First-principles data

## amorphous Ga-Zn mixed oxide with a molar Ga-to-Zn ratio of 5:1, O vacancy holding two H (charge +1; as two H on metals; the missing O was bonded to 2 Ga and 1 Zn; nearest metals Ga at 1.8 Å, Ga at 2.2 Å, Zn at 2.3 Å, Ga at 2.9 Å and Ga at 3.2 Å)
HSE06 results
remark: not checked against measurements; a learned potential made the glass; the structure isn't a minimum in HSE06
ΔE vs. the mean of the q+1 and q−1 charge states (state q never stable if ΔE > 0): 2.10 eV

## amorphous In-Ga-Zn-O (In:Ga:Zn = 1:3:6), interstitial H (charge 0; as H on metal; nearest metals Zn at 1.8 Å, Ga at 2.8 Å, Zn at 2.9 Å, Zn at 3.0 Å and Zn at 3.2 Å)
HSE06 results
remark: not checked against measurements; a learned potential made the glass; the structure isn't a minimum in HSE06
½[ε(q+1/q) − ε(q/q−1)], positive if this form is never stable, counting only the hydride at -1: 2.17 eV

## InGaZnO4 (amorphous, low density, 5.24 g/cm³), O vacancy with one H 2.5 Å away (charge 0; as H on metal; the missing O was bonded to 1 In, 1 Ga and 1 Zn; the metals nearest to the vacant site are In at 2.0 Å, Zn at 2.2 Å, In at 2.6 Å, Ga at 3.1 Å and Zn at 3.1 Å)
HSE06 results
remark: not checked against measurements; a learned potential made the glass; a separate and much higher structure than the next lower charge's
ΔE vs. the mean of the q+1 and q−1 charge states (state q never stable if ΔE > 0): 1.93 eV

## amorphous Ga-Zn mixed oxide with a molar Ga-to-Zn ratio of 2:1, O vacancy (charge +1; the missing O was bonded to 2 Ga and 1 Zn; nearest metals Ga at 1.7 Å, Ga at 1.7 Å, Zn at 2.1 Å, Zn at 3.6 Å and Zn at 3.8 Å)
HSE06 results
remark: not checked against measurements; a learned potential made the glass
ΔE vs. the mean of the q+1 and q−1 charge states (state q never stable if ΔE > 0): 2.31 eV